compound, method, remark, H(TS) − H(separated reactants) at 298 K on the singlet (S = 0) surface [kJ mol⁻¹]
"gas-phase protolytic release of cyclopentadiene from CpRu(CO)2Et by CH₃SH, leaving Ru(C₂H₅)(CH₃S)(CO)₂", PW6B95-D3(BJ)//ωB97X-D3(BJ), "the same calculation in ωB97M-V missed its lab check on activation energies; the saddle lies below the separated products; part of the path wasn't followed, so the barrier may be higher", 112.9
gas-phase conversion of SiH₂I₂ to SiHI₂OC(CH₃)(O) via protonolysis by CH₃C(O)OH with release of H₂, PBE0-D3(BJ)//ωB97X-D3(BJ), the same calculation in ωB97M-V missed its lab check on activation energies, 59.3